α-cristobalite SiO2(101) with 4.9 single silanols per nm², band of the bend of CH bonded to two C and Ir (mixed with the rock of CH2 bonded to two C; the 8th highest in wavenumber of 8 such; one mode per cell) at the reacting site after the step O-H* + Ir(EtCp)(cod) → O-Ir(cod)* + EtCpH (cod = 1,5-cyclooctadiene), 1.6 nm² cell / rev-vdW-DF2 (remark: not checked against measurements; the product may have lower forms) / absolute IR intensity A per cell (E-field perpendicular to the surface) 39 km/mol